At the r2SCAN+rVV10 level, cubic ZnSe(100) covered by hexagonal NiSb(101̄1) (remark: this method failed a lab check: work of separation) shows a work per unit area to separate the interface into two free surfaces of 1.02 J/m².
At the r2SCAN+rVV10 level, tetragonal ZnGeAs₂(101) covered by ilmenite-type CaSnO₃(011̄2) shows a work per unit area to separate the interface into two free surfaces of 0.731 J/m², a d_min (film–substrate) of 1.97 Å and an interface dipole (ID) of -0.999 eV.
According to r2SCAN+rVV10, trigonal BaMg₂Bi₂(0001) covered by cubic SrSe(100) has a work per unit area to separate the interface into two free surfaces of 0.710 J/m², a d_min (film–substrate) of 2.70 Å and an interface dipole (ID) of -0.876 eV.
At the r2SCAN+rVV10 level, monoclinic HfS₃(001) covered by cubic SrF₂(111) shows a work per unit area to separate the interface into two free surfaces of 0.300 J/m², a d_min (film–substrate) of 3.14 Å and an interface dipole (ID) of 0.134 eV.
According to r2SCAN+rVV10, cubic GaAs(110) covered by body-centered tetragonal In(110) (remark: this method failed a lab check: work of separation) has a work per unit area to separate the interface into two free surfaces of 0.911 J/m².
According to r2SCAN+rVV10, trigonal Cs₂PtC₂(101̄0) covered by cubic SrO(100) has a work per unit area to separate the interface into two free surfaces of 0.234 J/m², a d_min (film–substrate) of 3.24 Å and an interface dipole (ID) of 0.668 eV.
At the r2SCAN+rVV10 level, orthorhombic BaZnOS(010) covered by tetragonal BaWO₄(001) shows a work per unit area to separate the interface into two free surfaces of 0.560 J/m², a d_min (film–substrate) of 2.81 Å and an interface dipole (ID) of -0.296 eV.
According to r2SCAN+rVV10, P4/nmm BiOCl(001) on Pm-3m SrTiO3(100) has a work per unit area to separate the interface into two free surfaces of 0.570 J/m², a d_min (film–substrate) of 2.70 Å and an interface dipole (ID) of -0.814 eV.
At the r2SCAN+rVV10 level, cubic GaN(110) covered by cubic Na₂S(110) shows a work per unit area to separate the interface into two free surfaces of 1.40 J/m², a d_min (film–substrate) of 2.30 Å and an interface dipole (ID) of -1.84 eV.
According to r2SCAN+rVV10, cubic CdTe(110) covered by cubic BaTe(100) has a work per unit area to separate the interface into two free surfaces of 0.291 J/m², a d_min (film–substrate) of 2.95 Å and an interface dipole (ID) of -1.09 eV.
According to r2SCAN+rVV10, antifluorite Na₂Te(111) covered by hexagonal WN(0001) (remark: this method failed a lab check: work of separation) has a work per unit area to separate the interface into two free surfaces of 0.957 J/m².
According to r2SCAN+rVV10, cubic CuI(100) covered by L12 NbIr₃(100) (remark: this method failed a lab check: work of separation) has a work per unit area to separate the interface into two free surfaces of 1.99 J/m².
At the r2SCAN+rVV10 level, rhombohedral CsGeI₃(112̄0) covered by cubic ScPt₃(100) (remark: this method failed a lab check: work of separation) shows a work per unit area to separate the interface into two free surfaces of 1.32 J/m².
At the r2SCAN+rVV10 level, bilayer PdTe2 (remark: this method failed a lab check: work of separation) shows an energy per unit area required to separate the layers of 0.571 J/m².
According to r2SCAN+rVV10, cubic LaAlO₃(110) covered by orthorhombic MoO₃(100) has a work per unit area to separate the interface into two free surfaces of 0.405 J/m², a d_min (film–substrate) of 2.68 Å and an interface dipole (ID) of 0.403 eV.
At the r2SCAN+rVV10 level, cubic SrTiO₃(100) covered by cubic BaZrO₃(100) shows a work per unit area to separate the interface into two free surfaces of 1.73 J/m², a d_min (film–substrate) of 1.93 Å and an interface dipole (ID) of -0.979 eV.
According to r2SCAN+rVV10, rhombohedral NdAlO₃(101̄4) covered by fluorite CaF₂(110) has a work per unit area to separate the interface into two free surfaces of 1.05 J/m², a d_min (film–substrate) of 2.25 Å and an interface dipole (ID) of -1.95 eV.
At the r2SCAN+rVV10 level, ferroelectric orthorhombic HfO₂(100) covered by orthorhombic NiSi(001) (remark: this method failed a lab check: work of separation) shows a work per unit area to separate the interface into two free surfaces of 1.62 J/m².
According to r2SCAN+rVV10, tetragonal Bi₂OS₂(001) covered by TiO₂(112) [I4₁/amd] has a work per unit area to separate the interface into two free surfaces of 0.515 J/m², a d_min (film–substrate) of 2.40 Å and an interface dipole (ID) of 1.06 eV.
According to r2SCAN+rVV10, β-Ba₂TiO₄(001) covered by cubic CaS(100) has a work per unit area to separate the interface into two free surfaces of 0.626 J/m², a d_min (film–substrate) of 2.34 Å and an interface dipole (ID) of 1.43 eV.
At the r2SCAN+rVV10 level, P63mc CdBr2(0001) [4H polytype] on F-43m CdS(111)B, fit 2 shows a work per unit area to separate the interface into two free surfaces of 0.309 J/m², a d_min (film–substrate) of 3.16 Å and an interface dipole (ID) of -0.539 eV.
At the r2SCAN+rVV10 level, orthorhombic MoO₃(100) covered by hexagonal C(0001) (remark: this method failed a lab check: work of separation) shows a work per unit area to separate the interface into two free surfaces of 0.327 J/m².
According to r2SCAN+rVV10, Pm-3m FeCo(110) on Pnma BaH2(100) (remark: this method failed a lab check: work of separation) has a work per unit area to separate the interface into two free surfaces of 1.82 J/m².
According to r2SCAN+rVV10, β-YSF(0001) covered by trigonal ThCu₂P₂(0001) has a work per unit area to separate the interface into two free surfaces of 0.605 J/m², a d_min (film–substrate) of 2.12 Å and an interface dipole (ID) of -0.306 eV.